rev-vdW-DF2 run on Hf in place of one Ti atom 0.4 Å below the Si/Ti-terminated TiSi(210) surface, axes b < c < a finished: Hf height above the topmost atoms of the clean surface = -0.29 Å, off-centre displacement of the hafnium atom = 0.13 Å, r(Hf–nearest Si) = 2.59 Å, r(Hf–nearest Ti) = 3.12 Å, q_Bader(Hf) = 1.17 e, largest atomic displacement in the host lattice = 0.10 Å